1. amorphous In-Ga-Zn oxide (In:Ga:Zn = 1:2:1), Ga atom (with a share of the trapped electrons; neighbours O at 1.87, 1.88 and 1.88 Å; nearest metal Ga at 2.40 Å; 2.48 Å from the defect) at an O vacancy holding one H (charge -1; as H on metal; the missing O was bonded to 1 In and 2 Ga; nearest metals Ga at 1.7 Å, Ga at 2.1 Å, Ga at 2.5 Å, In at 3.2 Å and In at 3.4 Å): r2SCAN meta-GGA (remark: such values missed their lab check; a learned potential made the glass; metals trap two of the electrons, and in HSE06 such forms are almost never as stable as charge +1; includes a lasting rearrangement of the glass) gallium-71 quadrupolar coupling C_Q -14.7 MHz, EFG asymmetry parameter η 0.68
2. amorphous In-Ga oxide (In:Ga = 1:1), Ga atom (bonded to 5 O; 3.80 Å from the defect) at interstitial H (charge -1; as H on metal; nearest metals Ga at 1.5 Å, Ga at 1.7 Å, Ga at 2.9 Å, In at 3.0 Å and In at 3.3 Å): r2SCAN meta-GGA (remark: such values missed their lab check; a learned potential made the glass; usually not the lowest form at this charge) gallium-71 quadrupolar coupling C_Q -15.0 MHz, EFG asymmetry parameter η 0.65
3. a-Ga-Zn-O (cation ratio Ga:Zn = 5:1), Ga atom (bonded to 5 O; 3.94 Å from the defect) at an O vacancy with one H 3.9 Å away (charge -1; as H on metal; the missing O was bonded to 2 Ga and 2 Zn; the metals nearest to the vacant site are Ga at 1.4 Å, Ga at 1.7 Å, Ga at 2.1 Å, Ga at 3.0 Å and Ga at 3.6 Å): r2SCAN meta-GGA (remark: such values missed their lab check; a learned potential made the glass; metals trap two of the electrons; the sign means little, as η is near 1) gallium-71 quadrupolar coupling C_Q 13.8 MHz, EFG asymmetry parameter η 0.92
4. a-In-Ga-O (cation ratio In:Ga = 1:2), Ga atom (bonded to 4 O and 1 H; to 5 O without the defect; 1.75 Å from the defect) at an O vacancy holding one H (charge -1; as H on metal; the missing O was bonded to 1 In and 3 Ga; nearest metals Ga at 1.7 Å, Ga at 1.9 Å, Ga at 2.2 Å, In at 2.5 Å and Ga at 3.4 Å): r2SCAN meta-GGA (remark: such values missed their lab check; a learned potential made the glass; it may ionize in a larger cell; metals trap two of the electrons, and in HSE06 such forms are almost never as stable as charge +1) gallium-71 quadrupolar coupling C_Q -8.9 MHz, EFG asymmetry parameter η 0.66
5. a-In-Ga-O (cation ratio In:Ga = 1:5), Ga atom (bonded to 4 O; 3.47 Å from the defect) at interstitial H (charge +1; as a hydroxyl; nearest metals Ga at 2.5 Å, Ga at 2.6 Å, In at 2.8 Å, Ga at 2.8 Å and In at 2.9 Å): r2SCAN meta-GGA (remark: such values missed their lab check; a learned potential made the glass) gallium-71 quadrupolar coupling C_Q -10.7 MHz, EFG asymmetry parameter η 0.40
6. amorphous In-Ga-Zn oxide (In:Ga:Zn = 2:3:1), Ga atom (neighbours O at 1.84, 1.85 and 1.86 Å; H at 1.56 Å; nearest metal Ga at 3.13 Å; 1.56 Å from the defect) at an O vacancy holding two H (charge 0; as two H on metals; the missing O was bonded to 1 In and 2 Ga; nearest metals Ga at 2.0 Å, In at 2.1 Å, Ga at 2.5 Å, In at 3.0 Å and Ga at 3.4 Å): HSE06 on r2SCAN geometries (remark: such values missed their lab check; a learned potential made the glass) gallium-71 quadrupolar coupling C_Q 17.4 MHz, EFG asymmetry parameter η 0.87
7. amorphous indium gallium zinc oxide with an atomic ratio of In:Ga:Zn = 1:4:1, Ga atom (bonded to 5 O at 1.86 to 2.00 Å), melt-quench model no. 8, without defects: LAK on r2SCAN geometries (remark: such values missed their lab check; a learned potential made the glass) gallium-71 quadrupolar coupling C_Q -7.4 MHz
8. amorphous indium gallium zinc oxide with an atomic ratio of In:Ga:Zn = 3:2:1, Ga atom (bonded to 4 O; 3.23 Å from the defect) at an O vacancy holding one H (charge +1; as H on metal; the missing O was bonded to 1 In, 1 Ga and 1 Zn; nearest metals Ga at 1.7 Å, In at 2.0 Å, Zn at 3.2 Å, Ga at 3.2 Å and In at 3.7 Å): LAK on r2SCAN geometries (remark: such values missed their lab check; a learned potential made the glass; includes a lasting rearrangement of the glass) gallium-71 quadrupolar coupling C_Q 16.8 MHz